Simulation summary

| crystal | case | functional | remark | Bader atomic charge Q of the attacked aluminum centre [e] | Bader charge on the leaving O atom [e] | Bader charge on the attacking H atom of the molecule [e] | QTAIM charge of the transferred H atom [e] |
|---|---|---|---|---|---|---|---|
| HfAl₂O₅ glass | reaction Al-O + H2 → Al-H + H-O of one molecule with one Al-O bond, at one 1.79 Å bond picked as typical, with the attacked Al bonded to 4 O, and the leaving O to 2 Al and 2 Hf at angles of 107°, 109° and 110° to the bond, at the transition state | r²SCAN+rVV10 | a learned potential made the glass; other bonds change too; the attacked bond doesn't fully break | 2.49 | -1.44 | -0.49 | 0.40 |